crystal & symmetry & method & Ag-site bond distance averaged over the first neighbor shell [Å] \\
\hline
Ag2 La1 S1 Sb1 Te3 & Pm & r²SCAN & 2.984 \\